DFT results

reduced-density amorphous InGaZnO$_4$ (ρ = 4.75 g cm⁻³), O atom (of a hydroxyl; neighbours Zn at 2.02 Å (which has 4 O), Zn at 2.16 Å (5 O), In at 2.31 Å (3 O); H at 0.966 Å; 0.97 Å from the defect) at interstitial H (charge -1; as a hydroxyl; nearest metals Zn at 2.6 Å, Zn at 2.6 Å, In at 2.7 Å, Ga at 2.8 Å and Ga at 3.1 Å); LAK ΔSCF on r²SCAN geometries (remark: a learned potential made the glass; metals trap two of the electrons, and in HSE06 such forms are almost never as stable as charge +1; without the cell's charged background, about 0.2 eV higher per unit of positive charge); core-electron binding energy shift ΔCEBE of O 1s from the O mean in the defect-free film 1.23 eV
α-cristobalite SiO$_2$(101) surface with 4.9 single silanol groups per nm², O atom (in C4H10AlO4; bonded to C and O) of the adsorbed product of the step O-AlMe(OiPr)* + O3 → O-AlMe(OCMe2-OOOH)* (earlier: AlMe2(OiPr) monomer binds at O-H and loses Me as CH4), surface concentration Γ = 0.61 nm⁻²; HSE06 ΔSCF on r²SCAN+rVV10 geometries (remark: not checked against measurements; the product may have lower forms); O 1s BE shift (reference: O attached to O in O$_3$ vapor) -2.91 eV
SiO2 on Si(001) (model 3), O atom (bonded to 2 Si at 1.62 Å with an angle of 135°; 2.0 Å from the defect's centre; 3.0 Å into the amorphous SiO2 from the interface) at a Si dangling bond (backed by three O) with added F (charge 0; 3.9 Å into the amorphous SiO2 from the interface) in a stack; PBEsol ΔSCF on HSE06 geometries (remark: atoms' shifts narrowly missed their lab check; one small model of the interface); O 1s binding energy shift relative to the average inside the defect-free amorphous SiO$_2$ 0.08 eV; initial-state O 1s CLS vs. the mean line of the defect-free a-SiO$_2$ interior 0.13 eV; final-state contribution to the O 1s core-level shift relative to the mean line inside defect-free amorphous SiO$_2$ -0.05 eV
α-alumina, Li-on-Al substitution, charge -2, atom: O with 3 Al at 1.79 to 1.87 Å and 1 Li at 1.92 Å, 1.9 Å from the defect; PBEsol ΔSCF on r²SCAN geometries (remark: such values missed their lab check); binding-energy shift of the O 1s photoemission peak from its position in the defect-free material -1.62 eV